DFT results

We ran r²SCAN on an ordered alloy with Ga substituting for 1 of 6 Al atoms in AlN (space group No. 186) (wurtzite-type, uncharged Al5GaN6 cell in space group P31m, [0001] tensile loading with all other stresses relaxed to zero) and found that its ε_trans (⊥ load, ⊥ [2-1-10]) at ε_axial = +1% is -0.2 %, its ε_trans (⊥ load, ⊥ [2-1-10]) at ε_axial = +2.5% is -0.4 %, its ε_trans (⊥ load, ⊥ [2-1-10]) at ε_axial = +5% is -0.8 %, its ε_trans (⊥ load, ⊥ [2-1-10]) at ε_axial = +7.5% is -1.0 %, its ε_trans (⊥ load, ⊥ [2-1-10]) at ε_axial = +10% is -1.2 % and its ε_trans (⊥ load, ⊥ [2-1-10]) at ε_axial = +12.5% is -1.3 %.